An O atom (bonded to 1 In, 2 Ga and 1 Zn; 3.28 Å from the defect) at interstitial H (charge -1; as a hydroxyl; nearest metals Zn at 2.5 Å, Zn at 2.6 Å, In at 2.6 Å, In at 2.8 Å and Ga at 2.9 Å) in am-InGaZnO4 was studied in r2SCAN (remark: such values missed their lab check; a learned potential made the glass; metals trap two of the electrons, and in HSE06 such forms are almost never as stable as charge +1; includes a lasting rearrangement of the glass), where its ¹⁷O QCC (C_Q) equals -2.20 MHz and its asymmetry parameter η of the electric field gradient tensor equals 0.15.
An O atom (bonded to 3 In and 1 Zn; 2.87 Å from the defect) at an O vacancy holding one H (charge -1; as H on metal; the missing O was bonded to 3 In and 1 Zn; nearest metals Zn at 1.9 Å, In at 2.2 Å, In at 2.6 Å, In at 3.1 Å and Zn at 3.7 Å) in In-Ga-Zn oxide (amorphous, 1:1:2 metal atomic ratio) was studied in LAK on r2SCAN geometries (remark: such values missed their lab check; a learned potential made the glass; metals trap two of the electrons, and in HSE06 such forms are almost never as stable as charge +1; includes a lasting rearrangement of the glass), where its ¹⁷O QCC (C_Q) equals 1.20 MHz.
Within LAK on r2SCAN geometries, an O atom (bonded to 3 Ga; 3.24 Å from the defect) at an O vacancy (charge 0; the missing O was bonded to 3 Ga; nearest metals Ga at 1.5 Å, Ga at 1.7 Å, Ga at 2.2 Å, Ga at 3.3 Å and Ga at 3.5 Å) in am-Ga2O3 (remark: such values missed their lab check; a learned potential made the glass) is found to have a ¹⁷O QCC (C_Q) of 6.23 MHz.
An O atom (bonded to 2 In and 1 Zn; 2.58 Å from the defect) at interstitial H (charge -1; as H on metal; nearest metals In at 2.1 Å, In at 2.2 Å, In at 2.2 Å, In at 2.9 Å and Zn at 2.9 Å) in In-Ga-Zn oxide (amorphous, 5:1:6 metal atomic ratio) was studied in HSE06 on r2SCAN geometries (remark: such values missed their lab check; a learned potential made the glass; usually not the lowest form at this charge), where its ¹⁷O QCC (C_Q) equals 4.00 MHz.
Within HSE06 on r2SCAN geometries, an O atom (bonded to 1 Ga and 2 Zn; 3.21 Å from the defect) at interstitial H (charge +1; as a hydroxyl; nearest metals Ga at 2.5 Å, Zn at 2.6 Å, In at 2.7 Å, Zn at 2.8 Å and In at 3.0 Å) in In-Ga-Zn oxide (amorphous, 2:1:1 metal atomic ratio) (remark: such values missed their lab check; a learned potential made the glass; includes a lasting rearrangement of the glass) is found to have a ¹⁷O QCC (C_Q) of 4.05 MHz.
An O atom (bonded to 2 In and 1 Ga at 1.93 to 2.10 Å) in a-In-Ga-O (cation ratio In:Ga = 3:1) (pristine, quenched model 2) was studied in r2SCAN (remark: such values missed their lab check; a learned potential made the glass), where its ¹⁷O QCC (C_Q) equals 2.78 MHz and its asymmetry parameter η of the electric field gradient tensor equals 0.06.
Within r2SCAN, an O atom (bonded to 2 In and 2 Zn at 2.02 to 2.21 Å) in amorphous In-Ga-Zn oxide (In:Ga:Zn = 4:2:3) (defect-free, quenched sample 3) (remark: such values missed their lab check; a learned potential made the glass) is found to have a ¹⁷O QCC (C_Q) of 1.58 MHz and an asymmetry parameter η of the electric field gradient tensor of 0.62.
Within r2SCAN, an O atom (bonded to 1 In, 1 Ga and 2 Zn; 2.45 Å from the defect) at an O vacancy (charge +2; the missing O was bonded to 2 In and 2 Zn; nearest metals In at 2.0 Å, In at 2.2 Å, Zn at 2.7 Å, Zn at 3.2 Å and Zn at 3.7 Å) in In-Ga-Zn oxide (amorphous, 1:3:2 metal atomic ratio) (remark: such values missed their lab check; a learned potential made the glass; the sign means little, as η is near 1) is found to have a ¹⁷O QCC (C_Q) of -3.43 MHz and an asymmetry parameter η of the electric field gradient tensor of 0.91.
An O atom (bonded to 1 In, 1 Ga and 1 Zn; 2.74 Å from the defect) at interstitial H (charge +1; as a hydroxyl; nearest metals Ga at 2.3 Å, Zn at 2.4 Å, Ga at 2.5 Å, Ga at 2.9 Å and In at 3.3 Å) in In-Ga-Zn oxide (amorphous, 2:1:2 metal atomic ratio) was studied in HSE06 on r2SCAN geometries (remark: such values missed their lab check; a learned potential made the glass; includes a lasting rearrangement of the glass), where its ¹⁷O QCC (C_Q) equals 4.73 MHz.